DFT results

K2MgGeO4 (#82); r²SCAN+D3(BJ)-ATM; static dielectric constant 7.9
Mn2FeGa (F-43m), -3% biaxial strain in the (001) plane, other dimensions held; LDA (remark: doubtful); density of states within about 0.2 eV of the Fermi energy 1.152 states/eV per atom; mean Fermi velocity ⟨vF⟩ 1.242 10⁵ m/s; spin polarization ratio near the Fermi energy 80.58 %; maximum local spin moment 2.305 μB